Computed values

vdW-DF3-opt1 gives SnGe (space group P-3m1) (at 2 GPa) a density of states within about 0.2 eV of the Fermi level of 0.233 states/eV per atom and a mean Fermi velocity of 4.655 10⁵ m/s.
DFT-HSE06 gives BaSrPdMg (space group R3m) a density of states within about 0.2 eV of the Fermi level of 0.564 states/eV per atom.